DFT-HSE06 gives a W substitutional on Si (W_Si) in beta-SiC (3C polytype, charge +1, spin 1/2, about D2d symmetry, nucleus: C with 4 Si at 1.87 to 1.89 Å, 4.77 Å from the atom with the most spin, mean of 8 alike) a ¹³C hyperfine tensor eigenvalue with the smallest absolute value of 3.11 MHz, an intermediate-magnitude principal value of the ¹³C hyperfine tensor of 3.15 MHz, a largest-magnitude principal value of the ¹³C hyperfine tensor of 4.34 MHz and a core-polarization correction to the ¹³C Fermi-contact hyperfine coupling of -0.18 MHz.
DFT-HSE06 gives B on C's site next to Sn on C's site in C (Fd-3m) (charge 0, spin 1/2, about C3v symmetry, nucleus: C with 1 B at 1.54 Å, 3 C at 1.54 to 1.55 Å and 1 Sn at 2.56 Å, 1.54 Å from the atom with the most spin, mean of 3 alike) a ¹³C hyperfine tensor eigenvalue with the smallest absolute value of 1.65 MHz, an intermediate-magnitude principal value of the ¹³C hyperfine tensor of -9.95 MHz, a largest-magnitude principal value of the ¹³C hyperfine tensor of -11.3 MHz and a core-polarization correction to the ¹³C Fermi-contact hyperfine coupling of -2.95 MHz.